DFT results

MnCu2YSr2O7 [Ima2, no. 46]
functional: r²SCAN+U
electron effective mass along b: 0.69 m₀
effective electron mass in the c direction: 0.69 m₀
me*[100]: 12 m₀

VTl3Cl6 [P2_1/c, no. 14]
functional: r²SCAN+U+rVV10
electron effective mass at 24° from [101]: 3.5 m₀
electron effective mass along b: 5.7 m₀
electron effective mass at 10° from [10−1]: 33 m₀

LaCdSbO [P4/nmm]
functional: DFT (r2SCAN)
effective mass of conduction electrons within the a–b plane: 1.2 m₀
effective electron mass in the c direction: 0.89 m₀

NbAg7S6 [Pc, no. 7]
functional: DFT (r2SCAN)
electron effective mass along b: 0.29 m₀
electron effective mass at 11° from [10−1]: 0.31 m₀
me* at 24° from the ab-plane normal: 0.33 m₀